We ran r2SCAN on Ni<sub>2</sub>SnAs (nickel tin arsenide) (Pmmn) and found that its DOS at E<sub>F</sub> is 0.62 per eV per atom. We ran r2SCAN on the Hf-Ti-Pd-Zn compound HfTiPd<sub>4</sub>Zn<sub>2</sub> (P4/mmm) and found that its Hf 5d electron count per atom (filled states) is 3.0, its occupied Hf 5d band centre relative to E<sub>F</sub> is -3.13 eV, its Ti 3d electron count per atom (filled states) is 2.8, its occupied Ti 3d band centre relative to E<sub>F</sub> is -2.24 eV, its Pd 4d electron count per atom (filled states) is 9.3 and its occupied Pd 4d band centre relative to E<sub>F</sub> is -3.75 eV.